Computed values

HSE06 predicts that ordered Mg₀.₂₅Hg₀.₅Zn₀.₂₅Te in P4̄m2 has a lowest optical phonon frequency at Γ (imaginary shown as negative) of 25.44 cm^-1.
HSE06 gives cubic calcium ferrate(IV) a calculated band gap E_g of 0.00 eV.
r²SCAN predicts that Ba₃Ag₂Cd₂As₄ in P3̄m1 has a C44 of 27.61 GPa, a Poisson's ratio (Voigt–Reuss–Hill average) of 0.244, a longitudinal sound speed in the polycrystalline material of 3.833 km/s, an aggregate shear-wave velocity V_S of 2.230 km/s and a θ_D from elastic constants of 243.1 K.
r²SCAN gives Si2CGe in Pmm2 (-2.25% uniaxial strain along [010]) (remark: doubtful) an energy difference ΔE with respect to the unstrained lattice of 5.178 meV per atom.